DFT results

Task: estimate the rev-vdW-DF2 result for the reaction AlH2(dmap)* → AlH2* + dmap* on Al/Cu-terminated η2-CuAl(001) (axes b < c < a) (dmap: 1-dimethylamino-2-propoxide).
Answer: aluminum-oxygen distance in the activated complex (bond being broken) 2.92 Å, imaginary frequency of the transition state (magnitude, rigid slab) 136 cm⁻¹, q$_{Bader}$(ads) at the TS -1.36 e and ΔZPE‡ (forward) -0.10 eV

Task: estimate the rev-vdW-DF2 result for the reaction Al(acac)(CH3)* → Al(CH3)* + acac* on Al-terminated Ni2Al3(10-11) (acac: acetylacetonate) (remark: the barrier may be too low, as DFT didn't follow the whole path; DFT didn't follow the whole path).
Answer: aluminum-oxygen distance in the activated complex (bond being broken) 2.67 Å, imaginary frequency of the transition state (magnitude, rigid slab) 79 cm⁻¹, q$_{Bader}$(ads) at the TS -1.94 e and ΔZPE‡ (forward) -0.04 eV

Task: estimate the rev-vdW-DF2 result for the reaction AlH(acac)* → AlH* + acac* on Al/Ru-terminated RuAl(110) (acac: acetylacetonate) (remark: DFT didn't follow the whole path).
Answer: aluminum-oxygen distance in the activated complex (bond being broken) 1.89 Å, imaginary frequency of the transition state (magnitude, rigid slab) 136 cm⁻¹, q$_{Bader}$(ads) at the TS -0.32 e and ΔZPE‡ (forward) -0.09 eV